Calculations on oxygen-site nitrogen adjacent to an oxygen vacancy in cuprite (Cu2O) with r2SCAN yield an acceptor level (-/0) above E_v of 0.15 eV.
Calculations on the (100) surface of InAlSb2 (space group P-4m2) (ending in InSb over AlSb, from the bulk band edges) with r2SCAN+rVV10 yield an E_vac − E_CBM of 3.81 eV.
With HSE06, we obtain for the AgBaSb (10-12) surface (space group P63/mmc) (outermost layer AgSb, subsurface 2 Ba, from the bulk band edges) an IP of 3.25 eV.
Calculations on yttrium-site calcium in monoclinic O3Y2 (crystallographic site 4i, (x, y, z) = (0.19, 0, 0.14)) with r2SCAN with HSE06 band edges yield a free-to-bound emission linewidth at room temperature (electron capture in charge state 0) of 0.60 eV.
With r2SCAN, we obtain for the layered LiO2Rh (10-17) surface (outermost layer a half layer of Li, subsurface O) an outward relaxation of surface Li atoms relative to the slab center of -0.21 Å.
Calculations on the AuCu3-type In3Sc (100) surface (space group Pm-3m) (outermost layer 2 In, subsurface ScIn) with r2SCAN yield a workfunction of 4.27 eV.
Calculations on the OPt (101) surface (space group P42/mmc) (outermost layer O, subsurface 2 Pt) with r2SCAN yield an isotropic part of the surface stress tensor (positive for tension) of 2.7 N/m.
With r2SCAN, we obtain for a dilute P impurity in epsilon-Al8Fe5 (remark: it replaces Al) a heat of solution ΔH_sol at the solubility limit of 1.32 eV and a misfit volume ΔV of -2.9 Å³ per solute atom.
Calculations on tin-site gallium adjacent to oxygen-site nitrogen in tetragonal rutile O2Sn with HSE06 (remark: Ga_Sn–N_O(+4) may not be converged; Ga_Sn–N_O(+3) has rearranged away from the named sites) yield a transition level (3+/4+) above E_v of 1.27 eV and a transition level (3+/4+) below E_c of 1.57 eV.
With r2SCAN, we obtain for the GeNTa3 (001) surface (space group Cmcm) (outermost layer TaGe, subsurface Ta and, on the other side, outermost layer Ta, subsurface N) a γ_avg of 2.23 J m-2 and an average isotropic surface stress (positive = tensile) of 4.6 N/m.
With RPA+ on HSE06's orbitals, we obtain for iron diffusing interstitially in wurtzite OZn (+2 charge state, unpaired electrons: 4) (remark: this method missed its lab check) a barrier height for (0 0 1) in-plane migration of 0.56 eV.
Calculations on a gallium vacancy in zinc-blende GaSb (space group F-43m) (in the growth environment that most promotes this defect) with r2SCAN+rVV10 with HSE06 band edges (remark: further charges may be stable) yield a defect formation enthalpy with the Fermi energy at midgap of 1.55 eV.
With r2SCAN, we obtain for a neutral oxygen vacancy in inverse spinel Mg2O4Sn (space group Imma) (Wyckoff position 8h (0, 0.02, 0.24), in the O-rich limit) a formation energy E_f of 5.08 eV.
Calculations on a neutral silver vacancy in Ag2GeO3 (space group P212121) (Wyckoff 4a, (x, y, z) = (0.02, 0.1, 0.27), Ag-rich chemical potentials) with r2SCAN yield a formation energy E_f of 0.91 eV.
With r2SCAN with HSE06 band edges, we obtain for a tin-on-titanium antisite defect in O4Sn2Ti (space group P42/mbc) (in the growth environment that most promotes this defect) (remark: further charges may be stable) a defect formation energy at the valence band maximum (q = 0) of 0.35 eV.
With r2SCAN, we obtain for the B10CoY2 (010) surface (space group Pbam) (outermost layer Y, subsurface 2 B and, on the other side, outermost layer B, subsurface B and B) a γ_avg of 2.66 J m-2 and an average isotropic surface stress (positive = tensile) of 0.4 N/m.
Calculations on the (11-20) surface of Ba2Mg12Sn7 (space group P-3) (ending in half a plane of Ba2Sn over Mg, from the bulk band edges) with r2SCAN yield an IP of 3.02 eV.
Calculations on the GdOSn (100) surface (space group P4/nmm) (outermost layer GdOSn, subsurface GdOSn) with r2SCAN yield an outward relaxation of surface Gd atoms relative to the slab center of -0.16 Å, an outward relaxation of surface Sn atoms relative to the slab center of -0.43 Å and an outward relaxation of surface O atoms relative to the slab center of 0.01 Å.
With r2SCAN+rVV10, we obtain for the (01-12) surface of BiSb2Te4 (space group R-3m) (ending in Te over Te and Sb) a workfunction of 4.33 eV.
Calculations on a hydrogen interstitial in Al2BaTe4 (space group P4/nbm) with r2SCAN+rVV10 with HSE06 band edges yield a donor level (0/+) above E_v of 1.49 eV, a donor level (0/+) below E_c of 0.76 eV, an acceptor level (-/0) above E_v of 1.51 eV and an acceptor level (-/0) below E_c of 0.74 eV.
With r2SCAN, we obtain for the Na3O11P3Th (010) surface (space group P-1) (outermost layer O, subsurface a half layer of Na and O) an outward relaxation of surface O atoms relative to the slab center of -0.26 Å.
Calculations on Zn vacancy in Bi6ZnO7(PO4)2 (space group C2) with r2SCAN with HSE06 band edges yield an unpaired-electron count n_unp at a net charge of +2 of 2, an unpaired-electron count n_unp at a net charge of +1 of 1, an unpaired-electron count n_unp at a net charge of 0 of 0.00 and an unpaired-electron count n_unp at a net charge of -2 of 0.00.
With r2SCAN, we obtain for a self-localized hole in MgO5Sn2 (space group Cmcm) an energy gain upon self-trapping of 0.78 eV, a level position above the VBM of 2.09 eV and a lattice distortion energy of 1.31 eV.
With HSE06, we obtain for gallium-site silicon in ordered In0.25Ga0.75N (space group Cm) (2a (0.5, 0, 0.5)) a donor level (0/+) above E_v of 2.16 eV and a donor level (0/+) below E_c of 0.02 eV.
In the lab, OSr (Fm-3m) shows an electron affinity of 1 eV. Calculations on the rock-salt OSr (210) surface (outermost layer OSr, subsurface OSr, from the bulk band edges) with HSE06 yield an E_vac − E_CBM of -0.20 eV.
With HSE06, we obtain for a ruthenium vacancy in AsRuTa (space group F-43m) a double donor level (+/2+) above E_v of 1.08 eV, a double donor level (+/2+) below E_c of 0.25 eV, a donor level (0/+) above E_v of 1.10 eV, a donor level (0/+) below E_c of 0.23 eV, an acceptor level (-/0) above E_v of 1.19 eV and an acceptor level (-/0) below E_c of 0.14 eV.
Calculations on a random alloy of Cr0.25Mn0.75B4 (space group Pnnm) with r2SCAN yield a mixing enthalpy of 1.5 meV atom⁻¹, a regular-solution interaction parameter of 0.039 eV per shared site, a total spin moment per atom of 0.00 Bohr magnetons per atom, a density of 4.48 g/cm³ and a (V − V_Vegard)/V_Vegard of 0.0 %.
Calculations on C4Sc3 (space group P4/mnc) with r2SCAN yield a volume per atom of 12.1 Å³/atom.
With r2SCAN, we obtain for a neutral O vacancy in Ba3Ga3NbSi2O14 (space group P321) (site 6g at 0.11 0.89 0.77, O-rich) a formation energy E_f of 4.78 eV.
Calculations on quadruple perovskite CaCu3Mn4O12 with r2SCAN yield a first-neighbor distance r(Mn–O) of 1.90 Å, a first-neighbor distance r(Cu–O) of 1.93 Å and a first-neighbor distance r(Ca–O) of 2.53 Å.
Calculations on zirconium-site manganese in O7P2Zr (space group Pnnm) with r2SCAN with HSE06 band edges (remark: further charges may be stable; The perfect crystal gains by a distortion that a defect or a carrier set off in another calculation, so it is probably unstable at 0 K, and these numbers are for the undistorted form) yield an acceptor level (-/0) above E_v of 2.29 eV, an acceptor level (-/0) below E_c of 3.78 eV, a double acceptor level (2-/-) above E_v of 3.50 eV and a double acceptor level (2-/-) below E_c of 2.57 eV.
Calculations on the Ba2CoCu2O2S2 (101) surface (space group I4/mmm) (outermost layer a half layer of O, subsurface Ba) with r2SCAN yield a position of filled surface states above the valence band edge of 0.12 eV and an isotropic part of the surface stress tensor (positive for tension) of -0.5 N/m.